Computed values

monoclinic HfO$_2$, aluminum–niobium complex (Al$_{Hf}$–Nb$_{Hf}$), charge -1, spin 1/2, about C1 symmetry, nucleus: Hf with 7 O at 2.04 to 2.26 Å, 3.47 Å from the atom with the most spin; PBEsol on HSE06 geometries (remark: hardly checked against measurements for such a metal; the isotropic part lacks core polarization); A$_{iso}$(¹⁷⁷Hf) 8.91 MHz; dipolar ¹⁷⁷Hf hyperfine coupling constant T (A∥ = a$_{iso}$ + 2T) -0.18 MHz